Within r2SCAN+rVV10, La(111) on Ti-ended Ti5Si3(0001) (Mn5Si3 structure) is found to have a work of separation (WoS) of 2.46 J/m2, an effective work of adhesion min(W_sep, 2γ_metal) of 1.70 J/m2, an equilibrium contact angle of 0 ° and a separation between the metal and substrate slabs of 1.88 Å. a largely disordered Zr3Rh electrode on a-ZrO2, interfacial oxygen 7 nm⁻² was studied in DFT-r2SCAN (remark: a learned potential made the glass; this method failed its lab check), where its effective work function (EWF) equals 3.485 eV. Within r2SCAN+rVV10 with HSE06 band edges, GaSe on SnSe2 (remark: this method failed a lab check: barrier for holes) is found to have a band offset VBM(SnSe2) − VBM(GaSe) of -0.140 eV. Pd(111) bonded to PbF2(110) was studied in r2SCAN+rVV10 (remark: this method failed a lab check: a work of adhesion's change between two substrates), where its work of separation (WoS) equals 0.78 J/m2, its effective work of adhesion min(W_sep, 2γ_metal) equals 0.78 J/m2 and its equilibrium contact angle equals 126 °.